Computed values

crystal & symmetry & system & theory & remark & ionization potential [eV] & measured \\
\hline
AgBiS$_2$ (silver bismuth sulfide) & R$\bar{3}$m, #166 & (11$\bar{2}$0) surface, 4.1 Å film & DFT-PBE & - & 5.19 & - \\
Al$_2$PAs (100) & P$\bar{4}$m2, #115 & 9.9 Å film & DFT (LDA) & - & 5.54 & - \\
CdI2-type MgI2 & P-3m1 & sheet, 1 layer & HSE06@PBE & - & 6.99 & - \\
monoclinic indium monoselenide & - & 2D sheet, 2 layers & PBE+D3(BJ) & - & 5.46 & - \\
6H-cadmium iodide & P3m1, #156 & 2D sheet, 4 layers & PBE+D3(BJ) & - & 6.24 & - \\
SnGe$_2$SeTe$_2$ (11$\bar{2}$0) & P3m1, #156 & 4.2 Å film & LAK & - & 4.90 & - \\
HgSO4 & - & Ga substituting for Hg in a sheet, 1 in 4 & HSE06@PBE & doubtful & 7.05 & - \\
rutile-type silica (001) & - & 5.3 Å film & r2SCAN+D3(BJ) & - & 8.28 & SiO2 (amorphous): ionisation energy = 9.4 eV \\
orthorhombic magnesium silicon nitride (010) & - & 6.5 Å film & DFT-PBE & - & 5.40 & - \\
GeSiN$_2$O (001) & P2$_1$, #4 & 14.4 Å film & DFT (LDA) & - & 6.84 & - \\
CuPt-ordered GaAlAs$_2$ (11$\bar{2}$0) & - & 12.2 Å film & DFT (r2SCAN) & - & 5.40 & - \\
LaGaO$_3$ (lanthanum gallate) & - & thin (100)-oriented layer, about 8 Å thick, with S for the outermost O & PBEsol+D3(BJ) & - & 6.35 & - \\